DFT results

[r2SCAN] Na2SnO2 (space group C2/c): ε_∞ (r2SCAN) = 4.08
[r2SCAN+rVV10] Zn4CuTe4Br (space group #8): V/N = 27.1 Å³/atom